At the PBEsol level, ScTaPd6 (P4/mmm) (+3% uniaxial strain along [110]) shows a lattice parameter a of 3.974 Å, a cell length c of 7.753 Å, a ρ<sub>calc</sub> of 11.73 g/cm^3, an average nearest-neighbor distance of 2.741 Å, a minimum distance from Ta to its nearest neighbors of 2.734 Å and a distance from Ta to its farthest first-shell neighbor of 2.855 Å.
According to revPBE, L12 Fe<sub>3</sub>Pd (Pm-3m, cubic) has a bulk modulus B of 160 GPa.